CdBr2 (cadmium(II) bromide) (R-3m, No. 166), 2D sheet, 1 layer by r2SCAN+D3(BJ) → energy of cleavage 0.20 J m-2
VCl3 (P-31m), sheet, 1 layer by rVV10 → energy of cleavage 0.27 J m-2
TiS2I2 (C2/m, No. 12), 2D sheet, 1 layer by PET-OMat-S+D3(BJ) (machine-learned potential) → energy of cleavage 0.26 J m-2
ScIn2Se4 (R-3m), sheet, 2 layers by BEEF-vdW → energy of cleavage 0.18 J m-2